DFT results

## amorphous In-Ga oxide (In:Ga = 3:1), O atom (bonded to 1 In and 2 Ga; 3.00 Å from the defect) at an O vacancy with one H 2.6 Å away (charge -1; as H on metal; the missing O was bonded to 3 In; the metals nearest to the vacant site are In at 1.6 Å, In at 2.2 Å, In at 2.5 Å, In at 2.8 Å and Ga at 3.0 Å)
HSE06 on r2SCAN geometries results
remark: such values missed their lab check; a learned potential made the glass; it may ionize in a larger cell; metals trap two of the electrons, and in HSE06 such forms are almost never as stable as charge +1
C_Q(¹⁷O): 3.24 MHz

## bare rhodium (111) substrate, band of the rock of CH3 bonded to O (2 modes per cell) at the reacting site before the step OMe* + H* → MeOH (earlier: MeOH dissociates at a bond to H), 1.0 nm² per periodic cell
r2SCAN+rVV10 results
remark: such values missed their lab check in r2SCAN+rVV10
harmonic band position averaged over modes with intensities as weights: 1154 cm⁻¹
harmonic frequency ω of the deuterated analog (D for H): 899 cm⁻¹